Task: estimate the r²SCAN+D4 result for Y₂SeCl₂ (R-3m).
Answer: calculated band gap 0.00 eV